DFT results

non-crystalline InGaZnO₄ formed by cooling at 3 kelvin per picosecond, Ga atom (with a share of the trapped electrons; neighbours O at 1.88 and 1.88 Å; nearest metal Zn at 2.49 Å; 1.68 Å from the defect) at an O vacancy (charge 0; the missing O was bonded to 1 In, 1 Ga and 2 Zn; nearest metals Ga at 1.7 Å, Zn at 1.7 Å, In at 2.6 Å, Zn at 2.8 Å and Ga at 3.7 Å) / HSE06 on r²SCAN geometries (remark: such values missed their lab check; a learned potential made the glass) / quadrupole coupling C_Q of ⁷¹Ga 49.6 MHz / field-gradient asymmetry η 0.67